MgZr5In3 (P6_3/mcm, #193) / DFT (r2SCAN) / enthalpy of formation -0.3 eV atom⁻¹
MgCo2RuC (P4/mmm, #123) / DFT (r2SCAN) / enthalpy of formation 0.0 eV atom⁻¹